| Formula | Space group | Theory | Average interband ε₂ between 800 and 2500 nm |
|---|---|---|---|
| GaGeSrZn₂ | Imm2 | DFT-r2SCAN | 20 |
| Ir2AgB2 | I4/mmm | DFT-r2SCAN | 18 |
| Ag₅Au₄Cu₂ | P2/m | DFT-r2SCAN | 27 |
| Fe3Pt2 | P4/mmm | DFT-r2SCAN | 26 |
| Ga₂Rh₃Sc₂ | C2/m | DFT-r2SCAN | 29 |
| Ru3Ir7 | C2/m | DFT-r2SCAN | 51 |
| AlMnRh₂ | P4/mmm | DFT-r2SCAN | 25 |
| La2Ir4ZnAs3 | P-4m2 | DFT-r2SCAN | 22 |